r2SCAN+rVV10//rev-vdW-DF2 run on AlH(CH3)2* dissociation to AlH(CH3)* + CH3* on the Al termination of θ-CuAl2(001) at a precoverage of 21.9 Cu atoms nm⁻², 1.46 nm² cell (remark: this method puts whole depositions too far uphill; the surface itself rearranges; the layer rearranges into a lower form than its reference; it may split as it lands; a bond is so stretched that an adsorbate may be little more than its pieces; an adsorbed state may be short-lived; the layer has a lower arrangement that the search missed; the layer is metastable) finished: surface reaction energy ΔE, each adsorbate in its own cell = 0.07 eV
rev-vdW-DF2//r2SCAN+rVV10 run on bare TiN(100), reaction [C5H4N]* + MoCl5 → Cl* + [C5H4N]MoCl4* at a full inhibitor layer of pyridine (bound by pyridine → C5H4N* + ½ H2; 4.5 per nm²), less one molecule per cell,, 1.78 nm² cell (remark: not checked against measurements; in the adsorbed product the ligand only bridges to the surface; other bonds change too) finished: reaction energy from the separated reactants to the adsorbed products = -1.36 eV
RPBE//rev-vdW-DF2 run on reaction Rh(CH2CHCHCH2)(Cp)* → Rh(CH2CHCHCH)(Cp)* + H* on Rh(111) (remark: this method puts whole depositions too far uphill) finished: surface reaction energy ΔE, each adsorbate in its own cell = -0.70 eV
rev-vdW-DF2 run on scission of surface-bound CH2C(C)C(C)CH into surface-bound CH2CC and CHCC on Ru(10-11) (remark: not checked against measurements) finished: surface reaction energy ΔE, each adsorbate in its own cell = -0.16 eV
PBE0-D3(BJ) on r2SCAN+rVV10 geometries run on glassy InGaZnO4, reaction Ga-O + HF → Ga-F + H-O of one molecule with one Ga-O bond, mean over 3 typical bonds (remark: the same calculation in r2SCAN+rVV10 missed its lab check on reaction energies; a learned potential made the glass; the search is unsure in glasses with a metal; many such bonds gave no path; at some sites the attacked bond doesn't fully break; at some sites it includes a lasting rearrangement of the glass) finished: overall reaction energy from the free gas molecule and guest-free glass to the product (negative if downhill) = -0.21 eV
r2SCAN+rVV10//rev-vdW-DF2 run on CoH(PF2)(PF3)(ads) → CoH(PF2)(ads) + PF3(ads) on mixed-terminated (Al/Co) CoAl(110) (remark: this method puts whole depositions too far uphill; the energy of spin polarization is rev-vdW-DF2's; the slab's lower magnetic state isn't used) finished: surface reaction energy ΔE, each adsorbate in its own cell = -0.05 eV
optB88-vdW//r2SCAN+rVV10 run on a-Ta2O5 with a surface OH coverage of 4.7 per nm², reaction [C2H5O]* + HfCl4 → Cl* + [C2H5O]HfCl3 at a full inhibitor layer of ethanol (bound by EtOH + OH* → C2H5O* + H2O; 4.7 per nm²), 1.27 nm² cell (remark: not checked against measurements; in the adsorbed product the ligand only bridges to the surface; one patch of a glass that a learned potential made; the slab has a lower form) finished: reaction energy from the separated reactants to the adsorbed products = -1.25 eV
HSE06-D3(BJ)//r2SCAN+rVV10 with a CCSD(T) cluster correction run on a-SiO2 with 4.1 Si-CH3 groups/nm², etch step (*O)3Si(CH3) + HF(g) + HF(g) → (*O)2SiF(CH3) + *OH + HF(g) (HF breaking the Si-O back bond, with a second HF as the proton's relay), at the Si that starts bonded to O at 1.61, O at 1.64, O at 1.66 and C at 1.84 Å, whose 1.66 Å bond breaks, 1.45 nm² cell (remark: not checked against measurements; may include the release of crowding strain; one patch of a glass that a learned potential made; one site of one small amorphous model) finished: E(separated products) − E(separated reactants) = -1.56 eV, adsorbed product complex energy with respect to the isolated reactants = -1.86 eV